DFT results

| compound | case | functional | remark | result |
|---|---|---|---|---|
| CH$_2$C(CH)CH$_2$ adsorbed on Ru(0001) already carrying 12.6 O adatoms per square nanometre | 1.59 nm² surface supercell | rev-vdW-DF2 | this method missed its lab check on clean surfaces; the clean surface's cell may differ in width | adsorption energy relative to that on the clean surface (positive = destabilized) 1.70 eV |
| m-HfO$_2$ | $\mathrm{C_{O}}$, on O bonded to 4 Hf at 2.20 Å on average, magnetization 0 μB per cell at charge 0 and 1 μB per cell at charge -1 | DD-r²SCAN | one charge is never the lowest (negative U); a lower electronic state was found; one vibration describes it poorly; such values missed their lab check | Huang–Rhys factor for lattice relaxation after the charge-state change -1 → 0, evaluated in charge state 0 49; effective mode energy in charge state 0, one-dimensional 0/-1 configuration coordinate 38 meV; effective mode energy in charge state -1, one-dimensional 0/-1 configuration coordinate 31 meV |
| the aqueous cleavage of the Sn-N bond of Sn(OH)3-NHSn(OH)3 (a cluster model of the oxidised surface of a nitride of Sn) by HF with H3O⁺ | 3 further explicit waters, etchant at 1 mol/L, its parts already together, a path on which the metal first binds the new group | LC-ωPBE-D3(BJ)/SMD//B3LYP-D4 | this method missed its lab check; the change with temperature is unreliable; the metal has fewer neighbors than in many solids, so may react far more easily than its film; the metal may hold too few waters; ωB97M-V's barriers on metals are below measured ones; forms with a further bridge, which can be much lower, were left out | lg(k/s⁻¹) per bond from Eyring theory at 80 °C and c(preassociated etchant) = 1 mol/L 0.5 |
| a-InGaZnO$_4$ cooled at a rate of 270 × 10¹² K/s | O atom (bonded to 2 In and 2 Ga; to 1 In and 2 Ga without the defect; 3.32 Å from the defect) at interstitial H (charge -1; as a hydroxyl; nearest metals Ga at 2.6 Å, Zn at 2.6 Å, Ga at 2.7 Å, Zn at 2.7 Å and In at 3.0 Å) | r2SCAN | such values missed their lab check; a learned potential made the glass; it may ionize in a larger cell; metals trap two of the electrons, and in HSE06 such forms are almost never as stable as charge +1; includes a lasting rearrangement of the glass | C_Q (e²qQ/h) of ¹⁷O 2.32 MHz; η (EFG) 0.20 |
| low quartz (SiO$_2$) | ($\mathrm{H_{i}}$ + $\mathrm{O_{i}}$) complex, total magnetization (μB): 0 for q = +1, 1 for q = 0, metastable minimum for q = 0 | r2SCAN | a lower electronic state was found; the carrier changes its orbital on the way; one vibration describes it poorly; from an extrapolated curve; such barriers missed their lab check, and real ones can be far lower | height of the crossing point above the initial-state minimum in the configuration coordinate diagram, electron capture at q = +1 0.02 eV |
| otherwise H-covered Si(001)-2×1 with rebonded SB steps | reaction GeH4(g) → GeH3* + H* (dissociative adsorption) at the two atoms of the upper terrace's last dimer (bare Si and bare Si), 4.73 nm² cell | HSE06-D3(BJ)//r²SCAN+rVV10 | r2SCAN+rVV10 missed its lab check on barriers | E$_a$ (relative to the adsorbed state) 0.24 eV; E$_{TS}$ relative to separated reactants -0.06 eV; reverse activation energy 2.41 eV; ΔE‡_overall, largest rise from any state to a subsequent one 0.24 eV |
| ring-opening of surface-bound cyclo[CCCHCHCCCHCH] into CHCHCCCHCHCC* on the aluminum/iridium-terminated (110) facet of IrAl | - | RPBE//rev-vdW-DF2 | - | reaction barrier measured from the adsorbed reactant 1.79 eV |
| Ag at the [1-10]-tilt Σ11 (332) symmetric grain boundary in fcc Cu | Cu-site substitution, solute areal density 3.34 nm⁻² | PBEsol + Landauer transport | the same calculation in r2SCAN missed its lab check on pure metals' clean boundaries; may not be converged | impurity-induced excess boundary resistance (resistance × area) 0.013 fΩ m²; resistance–area product (RA) 0.195 fΩ m²; mean probability of electron backscattering at the interface 17.9 %; area-normalised Landauer conductance, G/A 0.9211 ×10¹⁵ S/m² |